DFT results

Crystal; Space group; Case; Method; Remark; Result
third intermediate in the aqueous cleavage of the Ge-N bond of GeF3-NH2 (a cluster model of the oxidised surface of a nitride of Ge) by HCl; -; "3 further explicit waters, etchant at 1 mol/L, its parts already together, associative path; at this point: adduct"; ωB97M-V/SMD//B3LYP-D4; -; "Wiberg bond index (WBI) for the Ge-N bond to the departing group 0.50; IAO charge on the central Ge atom 1.67 e; leaving N atom charge (IAO) -0.74 e"
initially bare Cu(100), then modified (added Cl: 1.0 per nm²); -; recoil ejection of Cu from the surface, kick along the outward normal to the Cu atom, which has 8 Cu-Cu and 1 Cu-Cl bonds to the surface and lies 1.67 Å below the highest atom, 1.01 nm² cell at 0 K, one trajectory after a recoil of 5.337 eV; r²SCAN molecular dynamics; -; "maximum restoring force F_max on Cu 2.20 eV/Å; height of the Cu atom above its initial position when the force peaks 0.92 Å; ejection angle from the surface normal as the Cu clears the surface 41 degrees; tangential kinetic energy of the copper atom as it breaks free of the surface 0.15 eV; E_kin of the slab at the instant the ejected Cu clears the surface 0.41 eV; maximum atomic displacement in the slab as the Cu atom clears the surface 0.26 Å"
monoclinic ZrO2; P21/c; Va(O)–Y(Zr) center, charge 0, spin 1/2, on the O site with 3 Zr at a mean 2.09 Å, about C1 symmetry, nucleus: Zr with 6 O at 2.05 to 2.27 Å, 3.49 Å from the atom with the most spin; PBEsol on HSE06 geometries; "hardly checked against measurements for such a metal; the orbital term is left out, and may be large; the isotropic part lacks core polarization"; Zr-91 spin-dipolar hyperfine constant A_dip (A∥ = A_iso + 2A_dip) -11.8 MHz
CF2 on unpassivated Si(111) (2×2) with adatoms and rest atoms; -; coverage 0.65 per nm², intact; RPBE-D3//r²SCAN+rVV10; "the same calculation in r2SCAN+rVV10 missed its lab check; the gap nearly closes, so it's sensitive to the cell and method; at best metastable, as a reacted form is lower in r2SCAN+rVV10"; adsorbate binding energy E_b (more negative = stronger binding) -1.48 eV
adsorbed CH3CHCHC(CH3)O on Al-terminated NiAl(100); -; -; r²SCAN+rVV10//rev-vdW-DF2; the same calculation in rev-vdW-DF2 missed its lab check on binding energies; "harmonic Gibbs free energy of adsorption at 10 Pa and 200 °C -2.18 eV; harmonic Gibbs free energy of adsorption at 10 Pa and 300 °C -1.88 eV; harmonic Gibbs free energy of adsorption at 10 Pa and 400 °C -1.58 eV"
reaction Ru(CH3)Cp(CO)2* → Ru(CH3)(CO)2* + (Cp)* on Ru(0001); -; -; harmonic transition-state theory on r²SCAN+rVV10//rev-vdW-DF2; "the same calculation in rev-vdW-DF2 missed its lab check on barriers; a ligand is bound by another atom than usual; it probably has a faster way to split; DFT didn't follow the whole path"; 300 °C reverse rate constant per site at unit coverages, log10(k/s⁻¹) -4.6
InP; -; Va(P)–Mg(In) center, charge +1, spin 1/2, about C3v symmetry, nucleus: In with 3 P at 2.52 Å, with the most spin, mean of 3 alike; PBEsol on HSE06 geometries; "this charge is never the stable one; the isotropic part lacks core polarization"; "Fermi contact hyperfine parameter a of ¹¹⁵In 192 MHz; b(¹¹⁵In) (A∥ = a + 2b) 48.6 MHz"
amorphous In-Ga-Zn-O (In:Ga:Zn = 2:1:3); -; O atom (bonded to 2 Ga and 1 Zn at 1.88 to 1.96 Å), defect-free, quenched sample 3; r²SCAN with semicore states; "such values missed their lab check; a learned potential made the glass"; ¹⁷O quadrupolar coupling constant C_Q 5.04 MHz